First-principles data

formula, symmetry, functional, density [g/cm³], mean distance to the nearest neighbour [Å], lattice constant a [Å], mean distance from Sn to its 2 nearest neighbours [Å], experiment
Ta₂Sn₂O₇, #227, DFT (PBEsol), 7.916, 2.075, 10.61, 2.297, "density = 8.33 g/cm³ (sukulaite, synthetic), a = 10.57 Å (sukulaite)"